Q: What does hybrid DFT (HSE06) give for a (1 1 0) slab of Ag2BrCl (I-42d, tetragonal) (10.6 Å thick film)?
A: The ionization energy is 7.24 eV.

Task: estimate the DFT (r2SCAN) result for a (0 0 1) slab of Sc2Te3 (Fddd, orthorhombic) (12.2 Å thick film).
Answer: ionization energy 5.20 eV

Task: estimate the EV93 result for the (100) surface of Cd3Zn2S5 (C2) (17.9 Å film).
Answer: ionization energy 5.70 eV

Q: What does DFT (LDA) give for a (11-20) film of Cl2CuK (about 10 Å thick, orientation given in the ordered crystal's axes, with rubidium in place of the outermost potassium)?
A: The ionization energy is 5.38 eV.